DFT results

* silicon-I, indium–sulfur complex (In_Si–S_Si), charge 0, spin 1/2, about C3v symmetry, nucleus: Si with 3 Si at 2.34 to 2.35 Å and 1 S at 2.39 Å, with the most spin, mean of 3 alike: HSE06 (remark: probably depends on the cell's size; the isotropic part lacks core polarization) ²⁹Si A-tensor principal component of least magnitude -25.6 MHz, ²⁹Si hyperfine parameter A2 (principal values ordered by magnitude) -25.6 MHz, ²⁹Si principal hyperfine coupling constant of largest magnitude -62.1 MHz